{"compound": "amorphous HfO2 with 6.7 OH per nm²", "system": "reaction O-[C3H9Si]* + ZrCl4 → O-ZrCl3* + [C3H9Si]Cl at a full inhibitor layer of (dimethylamino)trimethylsilane (bound by SiMe3(NMe2) + H* → SiC3H9* + C2H7N; 2.5 per nm²), 1.19 nm² cell, gas at 10 Pa", "method": "transition-state theory on ωB97M-V//r²SCAN+rVV10", "remark": "not checked against measurements; one patch of a glass that a learned potential made; with estimated vibrations", "log10(k/s⁻¹) from the adsorbed state at 250 °C": 1.6}
{"compound": "amorphous SiO2 film surface with an areal OH density of 4.1/nm²", "system": "reaction Ru(tmm)(CO)3 → Ru(tmm)(CO)2* + CO (Ru(tmm)(CO)3 = tricarbonyl(trimethylenemethane)ruthenium) at a full inhibitor layer of octylphosphonic acid (bound by OctPO3H2 + OH* → PC8H18O3* + H2O; 4.1 per nm²), in-plane cell area 1.45 nm², pressure of the gas 10 Pa", "method": "transition-state theory on HSE06-D3(BJ)//r²SCAN+rVV10", "remark": "not checked against measurements; from a constrained structure, not a true saddle; one patch of a glass that a learned potential made; the slab has a lower form; with estimated vibrations", "log10(k/s⁻¹) from the adsorbed state at 250 °C": -50.6}